Simulation summary

Crystal, Symmetry, System, Functional, Density of states within about 0.4 eV of the Fermi level [states/eV per atom]
Hf2MnRh, "P4/mmm, no. 123", -, PBEsol, 0.464
CaLaAuCu, "F-43m, no. 216", "neutral La_Au center, 32-atom supercell", HSE03, 0.649